Computed values

ZrNiGe4 (P4/mmm), -2% biaxial strain in the (001) plane / DFT (LDA) / density of states within about 0.2 eV of the Fermi level: 0.424 states/eV per atom
Ir8Ni (I4/mmm), -1% biaxial strain in the (110) plane / DFT (LDA) / density of states within about 0.2 eV of the Fermi level: 1.099 states/eV per atom
Co4IrRhSi2 (#115) / DFT (r2SCAN) (remark: doubtful: it relaxed to a cell whose proportions differ from the given one's by over 8%) / density of states within about 0.2 eV of the Fermi level: 0.564 states/eV per atom / spin polarisation near the Fermi level: -29.61 % / largest spin moment on one atom: 1.735 μB
MnAlSn (#129) / TASK / density of states within about 0.2 eV of the Fermi level: 0.433 states/eV per atom / spin polarisation near the Fermi level: -46.62 % / largest spin moment on one atom: 3.351 μB
Pd7Sn3 (#12) / r²SCAN+SOC / density of states within about 0.2 eV of the Fermi level: 0.386 states/eV per atom
NiRu4Al5 (#156) / DFT (PBEsol) / density of states within about 0.2 eV of the Fermi level: 0.631 states/eV per atom
BaBi2 (#12) / BLYP (remark: doubtful) / density of states within about 0.2 eV of the Fermi level: 0.442 states/eV per atom
LuCrRh6 (#123) / DFT (LDA) / density of states within about 0.2 eV of the Fermi level: 0.820 states/eV per atom
Pt3Fe3Cu2 (#65) / hybrid DFT (HSE06) / density of states within about 0.2 eV of the Fermi level: 0.345 states/eV per atom / spin polarisation near the Fermi level: -45.91 % / largest spin moment on one atom: 3.563 μB
TiNbNi2Cu2 (P-3m1), on the lattice of TiNbNi2Zn2 / DFT (LDA) / density of states within about 0.2 eV of the Fermi level: 0.972 states/eV per atom
PdNi2 (#164) / DFT (LDA) / density of states within about 0.2 eV of the Fermi level: 1.737 states/eV per atom / mean Fermi velocity: 2.504 10⁵ m/s / spin polarisation near the Fermi level: -75.50 % / largest spin moment on one atom: 0.724 μB / orbital moment of the most magnetic element: 0.068 μB
TaAlGe (#107) / DFT (PBEsol) / density of states within about 0.2 eV of the Fermi level: 0.814 states/eV per atom / mean Fermi velocity: 3.634 10⁵ m/s
Sc3TaCo4 (#123), (001) plane strained biaxially by +1% / DFT (PBEsol) / density of states within about 0.2 eV of the Fermi level: 0.939 states/eV per atom / energy relative to the unstrained cell: 1.733 meV/atom / mean in-plane stress, positive in tension: 2.279 GPa
Ga3BN2P2 (#156) / PBEsol+D3(BJ) / density of states within about 0.2 eV of the Fermi level: 0.051 states/eV per atom
PtAg2Au2 (Cm), on the lattice of PtCd2Ag2 / DFT (PBEsol) / density of states within about 0.2 eV of the Fermi level: 0.324 states/eV per atom
Zr6GeSb (#200) / optB88-vdW / density of states within about 0.2 eV of the Fermi level: 1.311 states/eV per atom
TaAl2 (P6422), on the lattice of TaRu2 / WC / density of states within about 0.2 eV of the Fermi level: 0.680 states/eV per atom
AsSb5 (Cm), -0.8% biaxial strain in the (001) plane / MS-B86bl / density of states within about 0.2 eV of the Fermi level: 0.096 states/eV per atom
Au4Ag2Cd3 (C2/m), -2.4% biaxial strain in the (010) plane, other dimensions held / hybrid DFT (HSE06) / density of states within about 0.2 eV of the Fermi level: 0.241 states/eV per atom / energy relative to the unstrained cell: 17.20 meV/atom / mean in-plane stress, positive in tension: -6.746 GPa
hexagonal ZrO, (0001) plane strained biaxially by +1.5% / MGGAC / density of states within about 0.2 eV of the Fermi level: 0.033 states/eV per atom
NbMo6 (#166), (0001) plane strained biaxially by +2.4% / DFT (PBEsol) / density of states within about 0.2 eV of the Fermi level: 0.543 states/eV per atom / energy relative to the unstrained cell: 21.08 meV/atom / mean in-plane stress, positive in tension: 9.194 GPa
Sc4C2SbAs (P-6m2), -0.5% biaxial strain in the (11-20) plane / DFT (r2SCAN) / density of states within about 0.2 eV of the Fermi level: 0.261 states/eV per atom / energy relative to the unstrained cell: 0.340 meV/atom / mean in-plane stress, positive in tension: -0.801 GPa
Co7Si (#225) / optB86b-vdW / density of states within about 0.2 eV of the Fermi level: 1.286 states/eV per atom / spin polarisation near the Fermi level: -64.85 % / largest spin moment on one atom: 1.548 μB
TiS (P-6m2), at 8 GPa / hybrid DFT (HSE06) / density of states within about 0.2 eV of the Fermi level: 0.095 states/eV per atom
CdCuGe2P3As (#1) / hybrid DFT (HSE06) / density of states within about 0.2 eV of the Fermi level: 0.408 states/eV per atom
Ni5LiP (#123), +4.5% axial strain along [110] at fixed cross-section / DFT (r2SCAN) / density of states within about 0.2 eV of the Fermi level: 0.837 states/eV per atom / spin polarisation near the Fermi level: -56.64 % / largest spin moment on one atom: 0.551 μB / energy relative to the unstrained cell: 17.44 meV/atom / uniaxial stress, positive in tension: 10.63 GPa
Sn2TiTe2Se4 (C2/m), -3% biaxial strain in the (001) plane, other dimensions held / r²SCAN+rVV10 / density of states within about 0.2 eV of the Fermi level: 0.375 states/eV per atom / energy relative to the unstrained cell: 19.79 meV/atom / mean in-plane stress, positive in tension: -4.014 GPa
V4WC4N (#166) / DFT (r2SCAN) / density of states within about 0.2 eV of the Fermi level: 0.501 states/eV per atom
Mn2Fe3Al4 (#164), pressurized to 4 GPa / DFT (PBEsol) / density of states within about 0.2 eV of the Fermi level: 0.861 states/eV per atom / spin polarisation near the Fermi level: -26.00 % / largest spin moment on one atom: 1.631 μB
CaCu5-type GdCo5 / DFT (PBEsol) (remark: not the ground state) / density of states within about 0.2 eV of the Fermi level: 1.628 states/eV per atom / spin polarisation near the Fermi level: -74.44 % / largest spin moment on one atom: 6.648 μB
Zr2PtPd3Si4 (P-4m2) / SCAN / density of states within about 0.2 eV of the Fermi level: 0.384 states/eV per atom
Bi3Se4 (R-3m), +1% uniaxial strain along [0001] / DFT (LDA) / density of states within about 0.2 eV of the Fermi level: 0.384 states/eV per atom